Computed values

vdW-DF-C09 gives AuF$_{6}$Rb in R-3, no. 148 (remark: without LO-TO splitting) a highest optical phonon frequency at Γ of 597 1/cm.
MACE-MPA-0 (machine-learned potential) predicts that NbTa2W5 in Pm (remark: without LO-TO splitting) has a highest optical phonon frequency at Γ of 231 1/cm.
MACE-MPA-0 (machine-learned potential) gives CoIr$_{2}$Si$_{3}$Ti$_{3}$ in P3m1, no. 156 (remark: without LO-TO splitting) a highest optical phonon frequency at Γ of 289 1/cm.
MACE-MPA-0 (machine-learned potential) gives VMoGe3As in Cm (remark: without LO-TO splitting) a highest optical phonon frequency at Γ of 227 1/cm.
PET-OMat-S (machine-learned potential) predicts that Ba2CaSb2 in P-3m1 (remark: without LO-TO splitting) has a highest optical phonon frequency at Γ of 126 1/cm.
EAM (force field) predicts that CoCu$_{3}$Ni in Imm2, no. 44 (remark: without LO-TO splitting) has a highest optical phonon frequency at Γ of 284 1/cm.
SOGGA11 gives magnesium boron nitride in P4/mmm, no. 123 (remark: without LO-TO splitting) a highest optical phonon frequency at Γ of 1745 1/cm.
PBEsol gives NbO$_{6}$Sr$_{2}$Ti in C2/m, no. 12 (remark: without LO-TO splitting) a highest optical phonon frequency at Γ of 782 1/cm.